DFT results

PBEsol ΔSCF on r2SCAN geometries predicts that a Ti atom (bonded to 3 O at 1.99 to 2.10 Å and 3 N at 2.10 to 2.21 Å; 4.0 Å from the defect's centre; 0.4 Å outside the electrode's outer plane) at Al on N's site (in the electrode's outer plane) in a stack of monoclinic HfO2(010) between TiN(001) electrodes with 7.5 more O per nm² (remark: atoms' shifts narrowly missed their lab check; one small model of the interface; includes a wider rearrangement of the stack; atoms move off their sites) has a core-level Ti 2p3/2 binding energy (from the Fermi level, calibrated to one measured line) of 456.60 eV, a core-level Ti 2p binding-energy shift (relative to the mean line inside the electrode without the defect) of 1.02 eV, an initial-state part of the Ti 2p shift (relative to the mean line inside the electrode without the defect) of 1.04 eV and a final-state (screening) part of the Ti 2p shift (relative to the mean line inside the electrode without the defect) of -0.02 eV.
PBEsol ΔSCF on r2SCAN+rVV10 geometries gives a surface Ti atom (bonded to 3 O, and to 3 O of the adsorbate; 0.9 Å above the adsorbate-free surface's top heavy atom) beside intact adsorbed O3 on fully oxygen-covered TiN(111), with the O adatoms extending the N sublattice and a third of them carrying H (at a coverage of 1.08/nm²) (remark: its lab check passed, but had no case like this; an idealized termination; its calibration, in a metal, may not carry over; at best metastable, as a reacted form is lower; a bond of the surface opens) a core-level Ti 2p3/2 binding energy (from the Fermi level, calibrated to one measured line) of 456.00 eV.
r2SCAN ΔSCF on r2SCAN+rVV10 geometries gives a surface Ti atom (bonded to 7 Si, and to N and Ta of the adsorbate; 0.1 Å above the adsorbate-free surface's top heavy atom) beside reacted Ta(NtBu)(NEt2)3 (split into C12H29N3Ta (on Si and Ti) and C4H10N (on Si and Ti)) on bare C54-TiSi2(001) (coverage 0.64 per nm²) (remark: its lab check passed, but had no case like this; the thin slab distorts; the surface is metastable, as it has a lower form; its calibration, in a metal, may not carry over; other products may be lower) a core-level Ti 2p3/2 binding energy (from the Fermi level, calibrated to one measured line) of 453.91 eV.
r2SCAN ΔSCF on r2SCAN+rVV10 geometries predicts that a surface Ti atom (bonded to 5 O, and to O of the adsorbate; 0.7 Å below the adsorbate-free surface's top heavy atom) beside the adsorbed product of the step MoO2Cl2 → MoO2Cl* + Cl* on clean anatase TiO2(101) (at a coverage of 0.86/nm²) (remark: its lab check passed, but had no case like this; its calibration, in a metal, may not carry over; the product may have lower forms; less sure for a transition metal in a compound) has a core-level Ti 2p3/2 binding energy (from the vacuum level of the adsorbate-free surface, calibrated to one measured line) of 463.37 eV.
PBEsol ΔSCF on r2SCAN geometries gives a Ti atom (bonded to 1 H at 1.98 Å and 5 N at 2.02 to 2.17 Å; bonded to the added H; in the electrode's outer plane) at H on O's site (1.8 Å into the amorphous Al2O3 from the electrode's outer plane) in a stack of TiN(001)/a-Al2O3/TiN(001) stack with 5.2 extra O atoms per nm² (remark: atoms' shifts narrowly missed their lab check; one small model of the interface; the stack has a lower, rebuilt form) a core-level Ti 2p3/2 binding energy (from the Fermi level, calibrated to one measured line) of 455.77 eV, a core-level Ti 2p binding-energy shift (relative to the mean line inside the electrode without the defect) of 0.29 eV, an initial-state part of the Ti 2p shift (relative to the mean line inside the electrode without the defect) of 0.28 eV and a final-state (screening) part of the Ti 2p shift (relative to the mean line inside the electrode without the defect) of 0.01 eV.
PBEsol ΔSCF on r2SCAN+rVV10 geometries gives a Ti atom (in Cl3Ti; bonded to 3 Cl, and to 2 O of the surface) of reacted TiCl4 (split into Cl3Ti (on Hf and O) and Cl (on Hf)) on bare m-HfO2(001) surface (at a coverage of 0.95/nm²) (remark: its lab check passed, but had no case like this; the surface is metastable, as it has a lower form; its calibration, in a metal, may not carry over; other products may be lower; less sure, as electrons probably drifted into a level that the hole pulls down; less sure for a transition metal in a compound) a core-level Ti 2p3/2 binding energy (from the vacuum level of the adsorbate-free surface, calibrated to one measured line) of 462.94 eV.
r2SCAN ΔSCF predicts that a Ti atom (bonded to 6 N at 2.11 to 2.14 Å; 4.3 Å into the electrode from the electrode's outer plane) in a stack of TiN(001)/a-Ta2O5/TiN(001) stack with 5.2 extra O atoms per nm² (remark: atoms' shifts narrowly missed their lab check; one small model of the interface) has a core-level Ti 2p3/2 binding energy (from the Fermi level, calibrated to one measured line) of 455.04 eV and a core-level Ti 2p binding-energy shift (relative to the mean line inside the electrode) of -0.01 eV.
HSE06 ΔSCF on r2SCAN+rVV10 geometries gives a Ti atom (bonded to 3 O and 5 C) of gaseous trimethoxo(pentamethylcyclopentadienyl)titanium (Ti(C5Me5)(OMe)3) (isolated molecule) (remark: its calibration, in a metal, may not carry over; less sure for a transition metal in a compound) a core-level Ti 2p3/2 binding energy (from the vacuum level, calibrated to one measured line) of 461.47 eV.
PBEsol ΔSCF on r2SCAN geometries predicts that a Ti atom (bonded to 3 N at 2.02 to 2.10 Å and 2 O at 2.12 to 2.27 Å; in the electrode's outer plane that the polarization points away from) in a stack of orthorhombic-phase Hf0.5Zr0.5O2 with TiN(111) top and bottom electrodes (remark: atoms' shifts narrowly missed their lab check; one small model of the interface; the stack's own moments are left out) has a core-level Ti 2p3/2 binding energy (from the Fermi level, calibrated to one measured line) of 455.18 eV, a core-level Ti 2p binding-energy shift (relative to the mean line inside the electrode) of -0.39 eV, an initial-state part of the Ti 2p shift (relative to the mean line inside the electrode) of -0.32 eV and a final-state (screening) part of the Ti 2p shift (relative to the mean line inside the electrode) of -0.07 eV.
r2SCAN ΔSCF on r2SCAN+rVV10 geometries gives a Ti atom (in Cl3Ti; bonded to 3 Cl, and to Ru of the surface) of the adsorbed product of the step TiCl4 → TiCl3* + Cl* on bare Ru(0001) (coverage 0.99 per nm²) (remark: its lab check passed, but had no case like this; its calibration, in a metal, may not carry over; the product may have lower forms; less sure for a transition metal in a compound) a core-level Ti 2p3/2 binding energy (from the Fermi level, calibrated to one measured line) of 454.61 eV.